LDA gives BaGe2MgPt (space group I-4m2) a theoretical band gap of 0.0 eV. LDA predicts that CGe2Si3 (space group P3m1) has a theoretical band gap of 0.0 eV. TM predicts that Sc2RuPd (space group P4/mmm) has a theoretical band gap of 0.0 eV. r2SCAN gives HgMgS3SeZn2 (space group Cm) a theoretical band gap of 1.7 eV. HSE06 gives the (010) surface of NaO (space group Immm) (19.4 Å film) a theoretical band gap of 3.0 eV. HSE06 predicts that a (100)-oriented surface of Pt5Ta (space group C2/m) (12.6 Å thin film) has a theoretical band gap of 0.0 eV. LDA gives AsFePtSbZr2 (space group Cc) a theoretical band gap of 1.1 eV. HISS gives a (100)-oriented surface of AlPt5 (space group C2/m) (22.9 Å thin film) a theoretical band gap of 0.0 eV.